First-principles data

bare Ge(100), with buckled dimers (p(2×2)), recoil ejection of Ge from the surface, kick along the outward normal to the Ge atom, which has 3 Ge-Ge bonds to the surface and is outermost, 1.28 nm² cell at 0 K, one trajectory after a recoil of 6.674 eV; r2SCAN molecular dynamics; magnetic moment within the Ge's atomic spheres (at 13.92 fs): 0.00 μB; magnetic moment within the Ge's atomic spheres (at 25.88 fs): 0.00 μB; magnetic moment within the Ge's atomic spheres (at 42.75 fs): 0.38 μB; magnetic moment within the Ge's atomic spheres (at 63.22 fs): 0.57 μB; magnetic moment within the Ge's atomic spheres (at 82.89 fs): 0.62 μB; magnetic moment within the Ge's atomic spheres (at 109.53 fs): 0.68 μB
gas-phase reaction Ir(thd)(chd) + NH3 → Ir(NH2)(chd) + Hthd, chd: 1,3-cyclohexadiene, thd: 2,2,6,6-tetramethyl-3,5-heptanedionato; PBE0-D3(BJ) (remark: not checked against measurements); reaction enthalpy at 298 K: 94.9 kJ/mol; reaction entropy at 298 K and 1 bar: 50 J/(mol K)
CCHCHCCHC adsorbed on C49 TiSi2(021) with Si termination (a < c < b setting); RPBE//rev-vdW-DF2 (remark: the same calculation in rev-vdW-DF2 missed its lab check); formation energy (against CH4(g) and H2(g)): 8.90 eV
Si (Fd-3m, #227), boron on a silicon site at a coherent twin boundary (CTB) on (111), 0 charge state, its own carrier present, heavy-doping regime; r2SCAN (VASP); relaxation volume (far from the fault): -18.1 Å³
1T-SnS2 (monolayer, free-standing), defect: F adatom; dielectric-dependent range-separated hybrid r2SCAN (remark: the same atoms are lower as another defect; such values missed their lab check); transition level above valence band (+1/-1): 1.90 eV; transition level below conduction band (+1/-1): 1.69 eV; transition level relative to the vacuum level (+1/-1): -6.13 eV
gaseous FeI; r2SCAN-D4//PBE0-D3(BJ) (remark: a ground state's spin is unsure); energy of the sextet relative to the quartet: -0.9 kJ/mol
(110) boundary between ferroelectric domains with polarizations 180° apart in tetragonal BaTiO3, ε11 = ε22 = -2%, P ∥ x3; HSE06 on r2SCAN+rVV10 geometries (remark: not checked against measurements); wall energy: 27.4 mJ/m²
α-cristobalite SiO2 (101) with silanol number αOH = 4.9 nm⁻² (single silanols), C atom (in a molecule with no bond to the surface; bonded to 3 H and Si; one of 2 alike) of intact adsorbed SiMe2(NMe2)2, at a coverage of 0.61/nm²; HSE06 ΔSCF on r2SCAN+rVV10 geometries (remark: not checked against measurements); core-level C 1s binding-energy shift (relative to C bonded to 3 H and Si in gaseous SiMe2(NMe2)2): 0.46 eV
gaseous allyl, name: allyl radical; binary-encounter-Bethe (BEB) theory on Hartree-Fock orbitals with an ωB97M-V threshold (remark: not checked against measurements); electron-impact ionization rate coefficient (Maxwellian electrons, kT = 2 eV): 2.9e-16 m³/s; electron-impact ionization rate coefficient (Maxwellian electrons, kT = 3 eV): 1.8e-15 m³/s; electron-impact ionization rate coefficient (Maxwellian electrons, kT = 5 eV): 1e-14 m³/s; electron-impact ionization rate coefficient (Maxwellian electrons, kT = 10 eV): 5.1e-14 m³/s
hydroxyl-covered (0001) plane of α-phase Al2O3 with 15.3 × 10¹⁴ bridging OH groups per cm², ordered monolayer of the aminosilane C8H21NSi (O-H* + R-SiMe2(NMe2) → O-SiMe2R* + HNMe2, R = butyl), coverage 2.04 molecules nm⁻², 2 per surface cell; optB88-vdW on rev-vdW-DF2 geometries (remark: not checked against measurements); reaction energy per molecule (from the uncoated surface and the gas, negative if favourable): -0.85 eV
surface reaction SiBr3Cl(a) → SiBr2Cl(a) + Br(a) on the Si termination of TiSi(210) (unit cell axes b < c < a); harmonic transition-state theory on optB88-vdW//rev-vdW-DF2 (remark: the same calculation in rev-vdW-DF2 missed its lab check on barriers; the saddle is mainly another motion than the bond's breaking); log10 of the forward rate constant in s⁻¹ (200 °C): 10.4; log10 of the forward rate constant in s⁻¹ (300 °C): 10.7; log10 of the forward rate constant in s⁻¹ (400 °C): 11.0; log10 of the backward rate constant in s⁻¹ (300 °C, per site at unit coverages): -7.0; log10 of the reaction probability per collision from the gas (300 °C): -0.1
Mo(NH2)Cl/β-Mo2N(001) (mixed Mo/N termination); rev-vdW-DF2 (remark: the program warned about an electronic state); net Bader charge on the adsorbate: -0.51 e; work function change on adsorption (one adsorbate per 1.08 nm²): -0.27 eV; highest harmonic wavenumber of the adsorbate: 3404 cm-1
the reaction cyclo[C(CH2CH3)(O)CHCHCHCH]* → CH3CH2C(O)CHCHCHCH* on Mo(110); rev-vdW-DF2 (remark: this method missed its lab check); activation barrier from the adsorbed reactant: 0.62 eV
baddeleyite-type HfO2, S-for-O substitution (SO), substitutional on Wyckoff letter e (multiplicity 4), CN(Hf) = 3, CN(O) = 1, overall mean neighbour distance 2.19 Å; r2SCAN; Bader charge of the S atom (defect charge +6): 2.57 e; Bader charge of the S atom (defect charge +4): 0.89 e; Bader charge of the S atom (defect charge +2): -0.15 e; Bader charge of the S atom (defect charge 0): -1.16 e; Bader charge of the S atom (defect charge -2): -1.31 e
low-density amorphous InGaZnO4 (4.75 g/cm³), O atom (neighbours Zn at 1.89 Å (which has 4 O), In at 2.06 Å (5 O), In at 2.11 Å (5 O); H at 2.29 Å; 2.29 Å from the defect) at interstitial H (charge 0; as H on metal; nearest metals In at 2.3 Å, In at 2.5 Å, In at 2.6 Å, Ga at 2.7 Å and In at 2.8 Å); HSE06 on r2SCAN geometries (remark: a learned potential made the glass; the structure isn't a minimum in HSE06; this form is never the stable one in HSE06); isotropic ¹⁷O hyperfine coupling: -49.8 MHz; principal ¹⁷O hyperfine value (smallest in size): -34.6 MHz; principal ¹⁷O hyperfine value (middle in size): -35.6 MHz; principal ¹⁷O hyperfine value (largest in size): -79.2 MHz
gas-phase silyl group transfer between CuCl and SiH2Cl2 producing Cu(SiHCl2) and HCl; r2SCAN-D4//ωB97X-D3(BJ) (remark: not checked against measurements); reaction enthalpy at 298 K: 44.7 kJ/mol